Calculations on ZnGa₂SnO₆ (zinc gallium tin oxide) (space group P-6m2, No. 187) with r²SCAN+D3(BJ) yield a crystallographic density D_x of 6.095 g/cm³, a mean nearest-neighbour distance of 1.968 Å, a lattice constant a of 3.329 Å, a lattice parameter c of 11.91 Å and a mean distance between the tin site and the 5 closest atoms of 1.950 Å.
Calculations on Sr₂Ba₂Mg₂P₂BiSb (space group Cm, No. 8) with DFT-PBEsol yield a crystallographic density D_x of 4.647 g/cm³, a mean nearest-neighbour distance of 2.883 Å, a lattice constant a of 16.75 Å, a unit-cell edge length b of 4.517 Å, a lattice parameter c of 8.418 Å and a lattice parameter β (conventional cell) of 90.48 °.
Experiment gives Ag2GeS3 (orthorhombic, Cmc21) a density of 4.82 g/cm³ (experimental). Calculations on Ag₂GeS₃ (space group Cc, No. 9) with DFT-PBEsol yield a crystallographic density D_x of 4.937 g/cm³, a mean nearest-neighbour distance of 2.308 Å, a lattice constant a of 6.702 Å, a unit-cell edge length b of 12.10 Å, a lattice parameter c of 6.664 Å and a lattice parameter β (conventional cell) of 106.8 °.
Calculations on CdZnTe₂ (cadmium zinc telluride) (space group Pna2₁, No. 33) with DFT-HSE06 yield a crystallographic density D_x of 5.620 g/cm³, a mean nearest-neighbour distance of 2.704 Å, a lattice constant a of 7.747 Å, a unit-cell edge length b of 8.976 Å, a lattice parameter c of 7.360 Å and a mean distance between the tellurium site and the 4 closest atoms of 2.752 Å.
Calculations on the Mn-Fe-Co-Al compound Mn₄FeCoAl₆ (space group Amm2, No. 38) with DFT-PBEsol yield a crystallographic density D_x of 5.684 g/cm³, a mean nearest-neighbour distance of 2.465 Å, a lattice constant a of 5.872 Å, a unit-cell edge length b of 4.044 Å, a lattice parameter c of 12.21 Å and an avg. 1NN shell distance (Mn site) of 2.644 Å.
Measurements on Ta (Im-3m) find a density of 16.69 g/cm³ (298 K). With DFT-r2SCAN, we obtain for hcp tantalum (space group P6₃/mmc, No. 194) a crystallographic density D_x of 16.20 g/cm³, a mean nearest-neighbour distance of 2.891 Å, a lattice constant a of 2.891 Å, a lattice parameter c of 5.123 Å and a shortest Ta–X distance (X any atom) of 2.891 Å.
Calculations on K₂O₈IBr (space group I-4m2, No. 119) with DFT-r2SCAN yield a crystallographic density D_x of 3.220 g/cm³, a mean nearest-neighbour distance of 1.878 Å, a lattice constant a of 5.659 Å, a lattice parameter c of 13.30 Å and an avg. 1NN shell distance (K site) of 3.027 Å.
With DFT-r2SCAN, we obtain for the Mo-Ni-Cu compound MoNi₄Cu (space group I422, No. 97) a crystallographic density D_x of 8.804 g/cm³, a mean nearest-neighbour distance of 2.330 Å, a lattice constant a of 5.464 Å, a lattice parameter c of 4.982 Å and a mean distance between the nickel site and the 5 closest atoms of 2.401 Å.
With DFT-HSE06, we obtain for Cs₂TlI₃ (cesium thallium iodide) (space group Immm, No. 71) a crystallographic density D_x of 4.320 g/cm³, a mean nearest-neighbour distance of 3.713 Å, a lattice constant a of 5.339 Å, a unit-cell edge length b of 7.611 Å, a lattice parameter c of 16.10 Å and a mean distance between the iodine site and the 6 closest atoms of 3.796 Å.
Calculations on the W-Sn compound W₃Sn (space group Pm-3n, No. 223) with DFT-r2SCAN yield a crystallographic density D_x of 16.61 g/cm³, a mean nearest-neighbour distance of 2.634 Å, a lattice constant a of 5.118 Å and a mean distance between the tin site and the 12 closest atoms of 2.861 Å.
In experiments on unstrained ZnGa2Se4 (defect chalcopyrite or defect stannite), the density is 5.13 g/cm³ (298 K). With DFT-HSE06, we obtain for ZnGa₂Se₄ (zinc gallium selenide) (space group Fd-3m, No. 227) (-1.5% axial strain in the [110] direction) a crystallographic density D_x of 5.665 g/cm³, a mean nearest-neighbour distance of 2.502 Å, a smallest first-neighbour distance of gallium of 2.568 Å, a distance from gallium to the furthest atom in its first coordination sphere of 2.608 Å and a mean transverse normal strain of 0.483 %.
With DFT-r2SCAN, we obtain for CaZrPI (space group R3m) a crystallographic density D_x of 4.678 g/cm³, a mean nearest-neighbour distance of 2.796 Å, a lattice constant a of 4.020 Å, a lattice parameter c of 22.01 Å and a mean distance between the calcium site and the 3 closest atoms of 2.779 Å.
With DFT-PBEsol, we obtain for PdCoPt4 (space group Pmmm) a crystallographic density D_x of 18.31 g/cm³, a mean nearest-neighbour distance of 2.666 Å, a lattice constant a of 2.720 Å, a unit-cell edge length b of 3.834 Å, a lattice parameter c of 8.224 Å and a mean distance between the platinum site and the 12 closest atoms of 2.725 Å.
Calculations on the W-Ag compound W₂Ag (space group Fmmm, No. 69) with DFT-r2SCAN yield a crystallographic density D_x of 16.08 g/cm³, a mean nearest-neighbour distance of 2.714 Å, a lattice constant a of 3.182 Å, a unit-cell edge length b of 4.404 Å, a lattice parameter c of 14.02 Å and a mean distance between the tungsten site and the 14 closest atoms of 2.941 Å.
With DFT-r2SCAN, we obtain for the Zr-Pt-Co compound ZrPt₅Co₂ (space group I4/mmm, No. 139) a crystallographic density D_x of 16.52 g/cm³, a mean nearest-neighbour distance of 2.660 Å, a lattice constant a of 3.932 Å, a lattice parameter c of 15.40 Å and a mean distance between the cobalt site and the 12 closest atoms of 2.697 Å.
Calculations on the Ag-Ni-Al compound Ag₃Ni₃Al (space group R3m, No. 160) with DFT-PBEsol yield a crystallographic density D_x of 9.178 g/cm³, a mean nearest-neighbour distance of 2.563 Å, a lattice constant a of 2.729 Å, a lattice parameter c of 44.32 Å and a mean distance between the nickel site and the 12 closest atoms of 2.661 Å.